Computed values

[rev-vdW-DF2//r²SCAN+rVV10] HfF4 (-111) surface, reaction Hf* + 4 F* + 3 C2H6(g) → Hf vacancy + HfF(C2H5)3(g) + 3 HF(g) at a top Hf atom (originally bonded to 6 F), 1.78 nm² cell (remark: r2SCAN+rVV10 missed its lab check on which materials etch): ΔE_overall per atom removed = 9.63 eV
[rev-vdW-DF2//r²SCAN+rVV10] periodic bulk crystal of GaF3 (R-3c), etch reaction GaF3(s) + 3 H2O(g) → Ga(OH)3(g) + 3 HF(g) (remark: only r2SCAN+rVV10 has a lab check's verdict): ΔE_overall per atom removed = 2.83 eV